Calculated properties

| compound | system | functional | remark | result |
|---|---|---|---|---|
| the reaction CH3C(C)(CH3)NH2* → CH3C(C)CH3* + NH2* on Mo(110) | - | r2SCAN+rVV10//rev-vdW-DF2 | not checked against measurements | reaction energy with each species adsorbed separately -0.62 eV |
| CH<sub>3</sub>I* ⟶ CH<sub>3</sub>* + I* at the Ni-terminated (100) facet of δ-phase Ni<sub>2</sub>Si (lattice constants b < a < c) | - | optB88-vdW//rev-vdW-DF2 | not checked against measurements | reaction energy with each species adsorbed separately -1.20 eV |
| amorphous SiO2 with 4.1 OH per nm² | reaction O-H* + Ti(NMe2)4 → O-Ti(NMe2)3* + HNMe2 (Ti(NMe2)4 = tetrakis(dimethylamido)titanium) at a full inhibitor layer of acetic acid (bound by AcOH + OH* → C2H3O2* + H2O; 3.4 per nm²), less one molecule per cell,, 1.45 nm² cell | rev-vdW-DF2//r2SCAN+rVV10 | not checked against measurements; one patch of a glass that a learned potential made; the slab has a lower form | final-state energy with products adsorbed, relative to reactants at infinite separation -1.46 eV |
| amorphous Al<sub>2</sub>O<sub>3</sub> with 7.2 OH per 100 Å² of surface | reaction O-H* + SiH3Cl → O-SiH3* + HCl, 1.11 nm² cell | rev-vdW-DF2//r2SCAN+rVV10 | not checked against measurements; one patch of a glass that a learned potential made; other bonds change too; the slab has a lower form | final-state energy with products adsorbed, relative to reactants at infinite separation -0.60 eV; reaction energy including product desorption, relative to the separated reactants -0.37 eV; ΔE<sub>des</sub> (gaseous product) 0.23 eV |
| Si<sub>0.5</sub>Ge<sub>0.5</sub>(100)-(2×1) slab with every dimer atom bonded to a single H | etch step (*Ge)2(*SiH)GeH + H2O2(g) → (*Ge)2GeH(OH) + *SiH(OH) (H2O2 breaking the Ge-Si dimer bond), 1.22 nm² cell | ωB97M-V//r2SCAN+rVV10 | not checked against measurements; one random arrangement of the alloy | reaction energy with the separated reactants as the zero of energy -4.73 eV |
| O(2×1)/W(110) (θ = 0.50 ML, threefold hollow) | reaction MoO2Cl2 → MoO2Cl* + Cl* (dissociative adsorption), 1.13 nm² cell | RPBE//r2SCAN+rVV10 | not checked against measurements | energy of reaction from isolated reactants to product, at the best site identified -0.49 eV |
| otherwise H-covered Si(001)-2×1 | reaction SiCl3* + H* → SiCl2* + HCl(g) (elimination from an adsorbed fragment; the group's Cl leaves with the other site's H, and its Si atom bonds to that site) at the two atoms of one dimer (Si-SiCl3 and Si-H), 2.36 nm² cell | r2SCAN+rVV10 | not checked against measurements | ΔE to the non-interacting products (reaction energy) 2.35 eV; surface reaction energy excluding product desorption 2.11 eV; desorption energy of the volatile product 0.24 eV |
| HfO<sub>2</sub> (amorphous) | reaction Hf-O + NH3 → Hf-NH2 + H-O of one molecule with one Hf-O bond, at one 3.55 Å bond picked for a low transition state, with the attacked Hf bonded to 6 O, and the leaving O to 3 Hf at angles of 85°, 95° and 126° to the bond | r2SCAN+rVV10 | this method missed its lab check on reaction energies; a learned potential made the glass; other bonds change too; the search is unsure in glasses with a metal; the attacked bond doesn't fully break; counted from a lower form of the glass | ΔE<sub>rxn</sub> (vs. free molecule + empty glass, negative = favourable) 0.27 eV |
| the reaction BH2N(C(CH3)(NCH(CH3)2))(CH(CH3)2)* → iPr-amd* + BH2* on Co(0001) | iPr-amd: N,N'-diisopropylacetamidinate | r2SCAN+rVV10//rev-vdW-DF2 | not checked against measurements | reaction energy with each species adsorbed separately 0.81 eV |
| reaction Al(iPr-amd)(CH3)* → Al(iPr-amd)* + CH3* on Al/Ni-terminated NiAl(110) | iPr-amd: N,N'-diisopropylacetamidinate | optB88-vdW//rev-vdW-DF2 | this method puts whole depositions too far uphill | reaction energy with each species adsorbed separately 0.53 eV |
| clean Si(001)-2×1, strained by +3.0% in its plane, with its top layer of Bi | reaction 2 Bi (top layer) → Bi2(g) + a dimer vacancy (desorption of a group V dimer) at the two atoms of one dimer (bare Bi and bare Bi), 2.51 nm² cell | ωB97M-V//r2SCAN+rVV10 | not checked against measurements; for the first to leave a perfect terrace | ΔE to the non-interacting products (reaction energy) 5.72 eV |
| MoO<sub>2</sub>(NH<sub>3</sub>)(ad) → MoO<sub>2</sub>(NH<sub>2</sub>)(ad) + H(ad) on β-Mo<sub>2</sub>N(001) (Mo/N-terminated) | - | r2SCAN+rVV10//rev-vdW-DF2 | this method puts whole depositions too far uphill | reaction energy with each species adsorbed separately -0.30 eV |
| CHCCCHC(ads) → CHCC(ads) + CHC(ads) on C49-TiSi<sub>2</sub>(021) (Si termination, a < c < b) | - | rev-vdW-DF2 | not checked against measurements; the surface itself rearranges | reaction energy with each species adsorbed separately 0.20 eV |
| the reaction Ir(Me-amd)(CO)2* → Ir(Me-amd)(CO)* + CO* on Ir(111) | Me-amd: N,N'-dimethylacetamidinate | r2SCAN+rVV10//rev-vdW-DF2 | this method puts whole depositions too far uphill | reaction energy with each species adsorbed separately -0.52 eV |
| surface reaction MoO<sub>2</sub>Cl<sub>2</sub>_ads + H_ads → MoO<sub>2</sub>Cl_ads + HCl_ads on Si-terminated tetragonal MoSi<sub>2</sub>(112) | - | rev-vdW-DF2 | this method puts whole depositions too far uphill; the surface itself rearranges | reaction energy with each species adsorbed separately 0.70 eV |
| reaction Rh(cyclo[CH2CH2CHCHCH2CHCHCH])(acac)* → Rh(acac)* + cyclo[CH2CH2CHCHCH2CHCHCH]* on Rh(211) | acac: acetylacetonate | rev-vdW-DF2 | this method puts whole depositions too far uphill | reaction energy with each species adsorbed separately -0.22 eV |
| the reaction NH2N* → NH2* + N* on Cu(111) | - | rev-vdW-DF2 | not checked against measurements | reaction energy with each species adsorbed separately 0.03 eV |
| AlH<sub>2</sub>(N(CH<sub>3</sub>)<sub>2</sub>)* → AlH<sub>2</sub>* + N(CH<sub>3</sub>)<sub>2</sub>* on the Al-terminated Al<sub>3</sub>Ta(110) surface | - | r2SCAN+rVV10//rev-vdW-DF2 | this method puts whole depositions too far uphill | reaction energy with each species adsorbed separately 0.64 eV |
| borosilicate glass with four B to 15 Si (modelled as Si30B8O72) | reaction Si-O + H2O → Si-OH + H-O of one molecule with one Si-O bond, at one 1.63 Å bond picked as typical, with the attacked Si bonded to 4 O, and the leaving O to 2 Si at an angle of 140° to the bond | PBE0-D3(BJ) on r2SCAN+rVV10 geometries | the same calculation in r2SCAN+rVV10 missed its lab check on reaction energies; the glass is a bond-switching model | ΔE<sub>rxn</sub> (vs. free molecule + empty glass, negative = favourable) 0.54 eV |
| Cu2O(100) with 5.6 bridging OH per nm² (a model of copper's native oxide) | reaction C6H11* + H2 → C6H12 + H* at a full inhibitor layer of 3-hexyne (bound by hexyne + H* → C6H11*; 2.8 per nm²), 1.43 nm² cell | optB88-vdW//r2SCAN+rVV10 | r2SCAN+rVV10 missed its lab check on layers' densities and losses | reaction energy including product desorption, relative to the separated reactants 0.04 eV |
| reaction TaH3Cp2* + H* → TaH2Cp2* + H2* on Si-terminated TaSi2(10-12) | - | RPBE//rev-vdW-DF2 | this method puts whole depositions too far uphill | reaction energy with each species adsorbed separately -0.34 eV |
| reaction star-C4* → CCC* + C* on Ni/Si-terminated NiSi(111) | star-C4: three bare carbon atoms around a fourth | r2SCAN+rVV10//rev-vdW-DF2 | not checked against measurements; the surface itself rearranges | reaction energy with each species adsorbed separately -1.11 eV |
| otherwise unpassivated Ge(001)-(2×1) | reaction PH2* → PH* + H* (decomposition of an adsorbed fragment; the group's H moves to a surface Ge atom that is two bonds from its site, and its P atom bonds to a surface Ge atom that is two bonds from its site) at the two atoms of one dimer (Ge-PH2 and Ge-H), 2.56 nm² cell | RPBE//r2SCAN+rVV10 | not checked against measurements; a bare dimer is flat rather than buckled in some state | reaction energy (ΔE<sub>rxn</sub>) 0.78 eV; reaction energy to the product, at the best site found 0.18 eV |
| reaction Ti(NH3)Cp2* → Ti(NH3)(Cp)* + (Cp)* on N/Ti-terminated TiN(100) | - | rev-vdW-DF2 | this method puts whole depositions too far uphill | reaction energy with each species adsorbed separately -0.02 eV |
| CH<sub>3</sub>NH(ads) → CH<sub>2</sub>NH(ads) + H(ads) on the Ru(10-11) surface | - | rev-vdW-DF2 | not checked against measurements | reaction energy with each species adsorbed separately -0.53 eV |
| a-Si:H with C_H = 10 at.% (simulation cell: H<sub>12</sub>Si<sub>108</sub>) | reaction Si-H + H2 → Si-H + H2 of one molecule with one Si-H bond, at one 1.49 Å bond picked for a low transition state, with the attacked Si bonded to 2 H and 2 Si, and the leaving H to 1 Si | r2SCAN on r2SCAN+rVV10 geometries | the same calculation in r2SCAN+rVV10 missed its lab check on reaction energies; a learned potential made the glass; some cells of the glass have a lower form; an exchange, so it measures only a rearrangement of the glass | reaction energy (relative to the gas-phase molecule and pristine glass, by-product in the gas phase, negative if exothermic) 0.00 eV |
| hydrogenated a-SiCN containing 39 atom % H (Si<sub>36</sub>N<sub>22</sub>C<sub>28</sub>H<sub>54</sub> supercell) | reaction Si-N + HF → Si-F + H-N of one molecule with one Si-N bond, at one 1.77 Å bond picked as typical, with the attacked Si bonded to 1 N and 3 C, and the leaving N to 3 Si at angles of 113° and 119° to the bond | rev-vdW-DF2 on r2SCAN+rVV10 geometries | the same calculation in r2SCAN+rVV10 missed its lab check on reaction energies; the glass is a bond-switching model | ΔE<sub>rxn</sub> (vs. free molecule + empty glass, negative = favourable) 0.04 eV |
| CH<sub>2</sub>CH(ads) → CH<sub>2</sub>C(ads) + H(ads) on the Ni(111) surface | - | RPBE//rev-vdW-DF2 | not checked against measurements | reaction energy with each species adsorbed separately -0.30 eV |
| amorphous Ta<sub>2</sub>O<sub>5</sub> with 4.7 OH per 100 Å² of surface | reaction Hf(MeCp)2Me2 → Hf(MeCp)2Me* + Me* (Hf(MeCp)2Me2 = dimethylbis(methylcyclopentadienyl)hafnium), 1.27 nm² cell | HSE06-D3(BJ)//r2SCAN+rVV10 | not checked against measurements; one patch of a glass that a learned potential made; the slab has a lower form | final-state energy with products adsorbed, relative to reactants at infinite separation -1.99 eV |
| surface decomposition of WBr5* to WBr4* + Br* on the Si termination of tetragonal-phase WSi2(112) | - | optB88-vdW//rev-vdW-DF2 | this method puts whole depositions too far uphill; the surface itself rearranges | reaction energy with each species adsorbed separately -0.63 eV |
| amorphous SiC:H with a hydrogen content of 42 at.% (simulation cell Si<sub>40</sub>C<sub>44</sub>H<sub>60</sub>) | reaction Si-H + NH3 → Si-NH2 + H2 of one molecule with one Si-H bond, lowest found in a search over such bonds | r2SCAN on r2SCAN+rVV10 geometries | the same calculation in r2SCAN+rVV10 missed its lab check on reaction energies; the glass is a bond-switching model | reaction energy (relative to the gas-phase molecule and pristine glass, by-product in the gas phase, negative if exothermic) -0.30 eV |
| (111) surface of gold carrying 5.2 Cl per nm² on the terrace | etch step *AuCl + *Cl → AuCl2(g) (the Au is an adatom, and takes Cl from the terrace), 1.16 nm² cell | RPBE//r2SCAN+rVV10 | not checked against measurements; the open-shell product is less sure | ΔE<sub>r</sub> for forming the separated products 0.52 eV; energy to desorb the gaseous product 1.14 eV |